First-principles data

compound  case  method  remark  Hf 4f7/2 core-level shift with respect to the substrate line [eV]  Hf 4f7/2 BE shift from the substrate line (initial-state part only) [eV]  final-state contribution to the Hf 4f7/2 core-level shift relative to the substrate peak [eV]
fluorinated monoclinic HfO2(-111) with a surface F density of 18.3 × 10¹⁴ cm⁻²  surface Hf atom (bonded to 5 F and 2 O, and to O of the adsorbate; 1.2 Å below the adsorbate-free surface's top heavy atom) beside adsorbed atomic O, at a coverage of 0.76/nm²  r2SCAN ΔSCF on r2SCAN+rVV10 geometries  its lab check passed, but had no case like this; the surface is metastable, as it has a lower form; a bond of the surface opens; less sure for a transition metal in a compound  1.54  1.00  0.54